Computed values

When Be at the Si position (Be$_{Si}$) in 4H-SiC (4H polytype, charge 0, spin 1, on the hexagonal site of Si, about Cs symmetry, nucleus: C with 3 Si at 1.87 Å and 1 Be at 2.07 Å, with the most spin, mean of 2 alike) is calculated with PBEsol on HSE06 geometries, the isotropic ¹³C hyperfine coupling a is 16.1 MHz, the axial ¹³C hyperfine coupling b (A∥ = a + 2b) is 12.5 MHz and the net spin on the atom (in its Voronoi cell) is 0.296 electrons.
When Co on a lattice site (Co$_{C}$) in cubic diamond (C) (charge -1, spin 1, about C3v symmetry, nucleus: C with 4 C at 1.53 to 1.55 Å, 3.86 Å from the atom with the most spin, mean of 3 alike) is calculated with PBEsol on HSE06 geometries, the isotropic ¹³C hyperfine coupling a is 5.36 MHz, the axial ¹³C hyperfine coupling b (A∥ = a + 2b) is 0.75 MHz and the net spin on the atom (in its Voronoi cell) is 0.010 electrons.